Calculated properties

- Lu3InO6 (Pm): r2SCAN (remark: doubtful) directional harmonic mean hole mass ⟨1/m_h*⟩⁻¹ 1.402 m_e
- ZrHfO4 (P-4m2), at 3 GPa: r2SCAN (remark: doubtful) directional harmonic mean hole mass ⟨1/m_h*⟩⁻¹ 1.652 m_e
- Al3Ga3P2As4 (P3m1): optB88-vdW directional harmonic mean hole mass ⟨1/m_h*⟩⁻¹ 0.199 m_e
- Sc2InN3 (Immm), -3.6% uniaxial strain along [100]: LDA directional harmonic mean hole mass ⟨1/m_h*⟩⁻¹ 0.536 m_e, E_strained − E_unstrained 18.65 meV/atom, applied uniaxial stress (σ > 0 for tension) -14.89 GPa
- ordered Mg0.2Cd0.4Zn0.4S (R3m), under 6 GPa: WC directional harmonic mean hole mass ⟨1/m_h*⟩⁻¹ 0.475 m_e
- Zn3Cd2MgO6 (Cm): mBJ directional harmonic mean hole mass ⟨1/m_h*⟩⁻¹ 1.105 m_e
- silicon(IV) oxide (Ima2), biaxially strained by +1% in the (001) plane: PBEsol (remark: doubtful) directional harmonic mean hole mass ⟨1/m_h*⟩⁻¹ 4.000 m_e
- Mg6ZnS7 (R-3m): PBE directional harmonic mean hole mass ⟨1/m_h*⟩⁻¹ 0.959 m_e
- ordered W0.25Mo0.75S2 (P-6m2), uniaxial strain ∥ [11-20]: +0.75%: LDA directional harmonic mean hole mass ⟨1/m_h*⟩⁻¹ 0.709 m_e
- ZnGeCl6 (R-3), fixed ZnSnCl6 cell: r2SCAN+D3(BJ) directional harmonic mean hole mass ⟨1/m_h*⟩⁻¹ 2.215 m_e
- ordered In0.5Sc0.5N (P3m1), biaxially strained by +1% in the (0001) plane: PBEsol directional harmonic mean hole mass ⟨1/m_h*⟩⁻¹ 1.371 m_e, E_strained − E_unstrained 1.727 meV/atom, average of the two in-plane principal stresses (tension taken as positive) 1.906 GPa
- silver(I) tellurite (Pma2): PBE+D4 directional harmonic mean hole mass ⟨1/m_h*⟩⁻¹ 1.566 m_e
- BiAl2Br (Cm): PBE+D3(BJ) (remark: doubtful: the gap is so narrow that the bands may be inverted) directional harmonic mean hole mass ⟨1/m_h*⟩⁻¹ 0.413 m_e
- MgInAlO4 (R3m): PBE+rVV10L directional harmonic mean hole mass ⟨1/m_h*⟩⁻¹ 2.646 m_e
- Al3LuO6 (R3), uniaxial strain ∥ [1-100]: -0.8%: PBE (remark: doubtful) directional harmonic mean hole mass ⟨1/m_h*⟩⁻¹ 2.437 m_e
- InCu2ScO4 (C2/m), biaxially strained by -2% in the (001) plane: PBE (remark: doubtful) directional harmonic mean hole mass ⟨1/m_h*⟩⁻¹ 3.246 m_e
- CoVSi (F-43m): r2SCAN (remark: doubtful) directional harmonic mean hole mass ⟨1/m_h*⟩⁻¹ 0.732 m_e
- Sn4S2SeTe (Pm), +1% biaxial strain in the (100) plane: GLLB-SC directional harmonic mean hole mass ⟨1/m_h*⟩⁻¹ 0.471 m_e
- MgZn2O3 (Cm), +2% uniaxial strain along [010]: revPBE directional harmonic mean hole mass ⟨1/m_h*⟩⁻¹ 0.726 m_e
- α-trilithium hexahydroaluminate: PBE+D3(BJ) directional harmonic mean hole mass ⟨1/m_h*⟩⁻¹ 1.039 m_e
- α-trizinc diphosphide (P42/nmc): PBE directional harmonic mean hole mass ⟨1/m_h*⟩⁻¹ 0.195 m_e
- TiSi2O6 (C2), (001)-plane biaxial strain: +1.5%, cell clamped out of plane: RPBE directional harmonic mean hole mass ⟨1/m_h*⟩⁻¹ 3.211 m_e, E_strained − E_unstrained 1.479 meV/atom, average of the two in-plane principal stresses (tension taken as positive) 1.039 GPa
- FeAsS (P21/c), +2% biaxial strain in the (100) plane, other dimensions held: PBE (remark: doubtful) directional harmonic mean hole mass ⟨1/m_h*⟩⁻¹ 1.718 m_e
- ScInRb2Se4 (I-42m): PBEsol directional harmonic mean hole mass ⟨1/m_h*⟩⁻¹ 1.566 m_e, arithmetic mean of the Voigt and Reuss shear moduli 12.41 GPa, Hill-averaged Young's modulus 31.48 GPa, stiffness matrix element C11 40.66 GPa, stiffness matrix element C12 8.69 GPa